1. C at the Σ9 symmetric tilt boundary with GB plane (114) and tilt axis [1-10] in bcc Mo, one solute atom per 0.84 nm²: DFT-PBEsol (remark: the same calculation in r2SCAN missed its lab check) impurity segregation energy at the preferred site with respect to an interstitial position in bulk Mo (negative = exothermic) -2.77 eV
2. α-Al2O3 (R-3c), Mg on Al's site next to interstitial H, charge 0, atom: O with 3 Al at 1.81 to 1.93 Å and 1 Mg at 1.87 Å, 1.9 Å from the defect: HSE06 ΔSCF on r2SCAN geometries (remark: such values missed their lab check) O 1s core-electron binding energy shift (ΔCEBE) relative to the pristine lattice -0.43 eV
3. gas-phase reaction HfCpCl3 + SiF(OH)(OSiH3)2 → Hf(OSiF(OSiH3)2)Cl3 + CpH, second reactant: a molecular model of a silanol beside a fluoride; surface modeled: silica: PW6B95-D3(BJ)//ωB97X-D3(BJ) (remark: not checked against measurements) ΔH of reaction at 298 K 9.0 kJ/mol
4. Cl loss from SiClN(C(CH3)(NCH(CH3)2))(CH(CH3)2)* to give SiN(C(CH3)(NCH(CH3)2))(CH(CH3)2)* + Cl* on NiSi(111) (Ni/Si-terminated): harmonic transition-state theory on RPBE//rev-vdW-DF2 (remark: the surface itself rearranges) base-10 logarithm of the forward reaction rate constant in s⁻¹ at 200 °C 8.9, base-10 logarithm of the forward reaction rate constant in s⁻¹ at 300 °C 9.6, base-10 logarithm of the forward reaction rate constant in s⁻¹ at 400 °C 10.1
5. Cu4InMg (#216): RPBE (remark: not checked against measurements) spin-summed Fermi surface area 35.2 Å⁻², ⟨vF⟩ 8.13 ×10⁵ m/s, DOS at EF 0.472 states/(eV atom)
6. CHCCHCCCHCO* dissociation into CHCCHCCCH* and CO* on Ru(10-11): rev-vdW-DF2 (remark: this method missed its lab check) Ea from the adsorbed reactant 1.03 eV
7. low-density amorphous InGaZnO4 (5.53 g/cm³), Ga atom (neighbours O at 1.84, 1.87, 1.88 and 1.92 Å; nearest metal Ga at 2.82 Å; 2.29 Å from the defect) at an O vacancy (charge +2; the missing O was bonded to 1 Ga and 3 Zn; nearest metals Ga at 2.3 Å, Zn at 2.6 Å, Zn at 3.1 Å, Zn at 3.5 Å and Ga at 3.6 Å): r2SCAN ΔSCF (remark: not checked against measurements; a learned potential made the glass; without the cell's charged background, about 0.2 eV higher per unit of positive charge) core-electron binding energy shift ΔCEBE of Ga 2p from the Ga mean in the defect-free film 0.71 eV
8. N2 molecule at an interstitial site in amorphous InGaZnO with an In:Ga:Zn ratio of 4:1:1, at a site beside a void where it rests at charge 0 as an N2 molecule, with N bonded to Zn at 2.42 Å, and N bonded to no metal, Fermi level at the conduction band minimum, against N2 gas: DFT-r2SCAN (remark: a learned potential made the glass; not checked against measurements; without dispersion; one site in one model) charged-state formation energy (q = 0) 0.91 eV
9. fluorinated monoclinic HfO2(-111), with 18.3 F per nm², surface Hf atom (bonded to 4 F and 4 O; 2.2 Å below the adsorbate-free surface's top heavy atom) beside intact adsorbed RuO4, coverage 0.76 per nm²: PBEsol ΔSCF on r2SCAN+rVV10 geometries (remark: its lab check passed, but had no case like this; the surface is metastable, as it has a lower form; its calibration, in a metal, may not carry over; a bond of the surface opens; less sure for a transition metal in a compound) Hf 4f7/2 binding energy (referenced to the vacuum level of the adsorbate-free surface, calibrated to one measured line) 24.27 eV
10. HI on the Si-terminated (111) surface of NiSi2: rev-vdW-DF2 (remark: this method missed its lab check; some starts fell apart, so it may be short-lived) binding energy to the surface (negative if bound) -0.28 eV
11. gas-phase reaction PtCl2(cod) → PtCl(cod) + Cl, cod: 1,5-cyclooctadiene: PBE0-D3(BJ) (remark: not checked against measurements) bond dissociation enthalpy at 298 K 356.1 kJ/mol, reaction entropy at a temperature of 298 K and a pressure of 1 bar 156 J/(mol K)
12. polar orthorhombic (Pca21) HfO2 with Zr on 50% of the cation sites, with the dopants filling adjacent cation planes in turn, normal to the polar phase's b axis, stress-free, Hf16Zr16O64 cell: DFT-r2SCAN (remark: not checked against measurements) average high-frequency dielectric constant ε∞ 4.88